Calculated properties

Formula, Space group, Method, a-axis lattice constant [Å], Lattice parameter b [Å], Lattice parameter c [Å], Density ρ [g/cm3], Mean distance to the closest neighbouring atom [Å], Shortest Ge–neighbor distance in the first coordination shell [Å]
Ge7 Y3, "Cmmm, No. 65", DFT (r2SCAN), 4.005, 25.01, 4.123, 6.233, 2.839, 2.562